Calculated properties

| Crystal | Space group | Case | Theory | Remark | Log10 of the vacancies per host atom needed to trap half of the Br (100 °C) | Log10 of the vacancies per host atom needed to trap half of the Br (400 °C) | Log10 of the vacancies per host atom needed to trap half of the Br (800 °C) |
|---|---|---|---|---|---|---|---|
| Ni3Si | No. 221 | bromine trapped by the silicon vacancy | r²SCAN | not checked against measurements; the small cell strains the interstitial, raising its energy | -88.9 | -49.0 | -30.5 |
| TiAlN2 | No. 141 | bromine trapped by the titanium vacancy | r²SCAN | not checked against measurements; the small cell strains the interstitial, raising its energy; the lone vacancy reconstructs, with one Al atom moved from its own site to a site of Ti | -29.4 | -16.2 | -10.1 |
| RhSi | No. 62 | bromine trapped by the silicon vacancy | RPBE on rescaled r2SCAN geometries | not checked against measurements; the lowest interstitial has a host atom off its site, which may take a high barrier to reach; the small cell strains the interstitial, raising its energy | -65.7 | -36.3 | -22.7 |